When tetragonal BaAg2In6 (P4/mmm) is calculated with r2SCAN, the ε2^inter(0.5 eV) is 153, the ε2^inter(0.75 eV) is 66, the ε2^inter(1 eV) is 35, the ε2^inter(1.25 eV) is 32, the ε2^inter(1.5 eV) is 33 and the ε2^inter(2 eV) is 22.

We ran r2SCAN on orthorhombic Y2In3Ga3 (Pmmm) and found that its ε2^inter(0.5 eV) is 59, its ε2^inter(0.75 eV) is 26, its ε2^inter(1 eV) is 35, its ε2^inter(1.25 eV) is 40, its ε2^inter(1.5 eV) is 39 and its ε2^inter(2 eV) is 28.

When rhombohedral Ba2Ag12Al5 (R-3m) is calculated with r2SCAN, the ε2^inter(3 eV) is 7.9 and the ε2^inter(5 eV) is 4.1.

When cubic Mg3Pd20Si6 (Fm-3m) is calculated with r2SCAN, the ε2^inter(0.5 eV) is 84, the ε2^inter(0.75 eV) is 49, the ε2^inter(1 eV) is 46, the ε2^inter(1.25 eV) is 38, the ε2^inter(1.5 eV) is 25 and the ε2^inter(2 eV) is 14.

We ran r2SCAN on tetragonal CaRuAl4Si2 (P4/mmm) and found that its ε2^inter(3 eV) is 19 and its ε2^inter(5 eV) is 8.9.

When Ca2FePdN (P4/mmm) is calculated with r2SCAN, the ε2^inter(0.5 eV) is 13, the ε2^inter(0.75 eV) is 15, the ε2^inter(1 eV) is 19, the ε2^inter(1.25 eV) is 24, the ε2^inter(1.5 eV) is 27 and the ε2^inter(2 eV) is 17.

When tetragonal V2CoPd (P4/mmm) is calculated with r2SCAN, the ε2^inter(0.5 eV) is 58, the ε2^inter(0.75 eV) is 52, the ε2^inter(1 eV) is 45, the ε2^inter(1.25 eV) is 38, the ε2^inter(1.5 eV) is 41 and the ε2^inter(2 eV) is 31.

We ran r2SCAN on hexagonal Ta4InGeC2 (P-6m2) and found that its ε2^inter(0.5 eV) is 50, its ε2^inter(0.75 eV) is 40, its ε2^inter(1 eV) is 40, its ε2^inter(1.25 eV) is 32, its ε2^inter(1.5 eV) is 25 and its ε2^inter(2 eV) is 17.

We ran r2SCAN on tetragonal CaRhSn3 (I4mm) and found that its ε2^inter(3 eV) is 12 and its ε2^inter(5 eV) is 7.3.

When monoclinic Sc6Ge2Se3S (C2/m) is calculated with r2SCAN, the ε2^inter(3 eV) is 8.6 and the ε2^inter(5 eV) is 7.9.

We ran r2SCAN on Sr2Au4InAl3 (P-4m2) and found that its ε2^inter(0.5 eV) is 113, its ε2^inter(0.75 eV) is 56, its ε2^inter(1 eV) is 34, its ε2^inter(1.25 eV) is 26, its ε2^inter(1.5 eV) is 23 and its ε2^inter(2 eV) is 19.

We ran r2SCAN on orthorhombic CaPd2P (Pnma) and found that its ε2^inter(3 eV) is 12 and its ε2^inter(5 eV) is 6.1.